CaTaN2 (R-3m, no. 166), (11-20) surface plane, film thickness 9.4 Å; rev-vdW-DF2; WF 2.75 eV
TiCoAl (Cmcm, no. 63), (001) surface plane, film thickness 10.0 Å; HSE12s; WF 4.12 eV
Sr4Au2N (I4/mmm, no. 139), (001) surface plane, film thickness 15.7 Å; PBEsol; WF 2.62 eV
Ni2CuAl (I4/mmm, no. 139), (100) surface plane, film thickness 9.3 Å; HSE06; WF 4.56 eV
Mg3Pd (P63/mmc), (11-20) surface, 11.5 Å film; HSE06; WF 3.81 eV
GdFeO3-type YVO3, (100) surface plane, film thickness 5.6 Å; PBEsol; WF 3.23 eV
Hf4C3 (R-3m, no. 166), (10-11) surface plane, film thickness 11.3 Å; N12; WF 3.98 eV
Ga2BP3 (Cm, no. 8), (010) surface plane, film thickness 5.4 Å; r2SCAN (remark: doubtful); WF 5.72 eV
Fe3Si4 (C2/m, no. 12), (001) surface plane, film thickness 4.4 Å; HSE06 (remark: doubtful); WF 4.17 eV
LuCuCoP2 (I-4m2, no. 119), (100) surface plane, film thickness 3.8 Å; r2SCAN; WF 4.54 eV
BaCa2Sn (Cmcm), (001) surface, 9.0 Å film; PBEsol; WF 2.45 eV
Zr2Rh2Au (P4/mbm), (100) surface, 3.7 Å film; PBEsol; WF 4.05 eV
Cu7Al6 (R-3m, no. 166), (10-11) surface plane, film thickness 8.3 Å; PBEsol; WF 4.60 eV
Sr2SnSb2 (P4/mbm, no. 127), (100) surface plane, film thickness 12.3 Å; r2SCAN (remark: doubtful); WF 2.88 eV
InGa2Sb3 (C222_1, no. 20), (010) surface plane, film thickness 9.4 Å; PBEsol+D3(BJ) (remark: doubtful: the cells may differ in a second way, such as a distortion that only some of them made, so their differences needn't come from the stated change); WF 4.17 eV
Ca3Pd4Sn2 (C2/m, no. 12), (010) surface plane, film thickness 9.0 Å; vdW-DF2; WF 4.25 eV